First-principles data

| Compound | Symmetry | System | Theory | Single-shot GW effective mass of holes in the lightest direction [m0] | Hole mass m_h at the G_0W_0 level (max. over directions) [m0] | Assured hole density-of-states effective mass (G0W0) [m0] | Hole Fermi-surface complexity factor from one-shot GW | Assured Fermi surface complexity factor for holes from G0W0 |
|---|---|---|---|---|---|---|---|---|
| Mg16SiC7 | Fm-3m | start: HSE06, carriers: holes | G0W0 from HSE06 | 0.75 | 0.75 | 1.41 | 2.6 | 2.6 |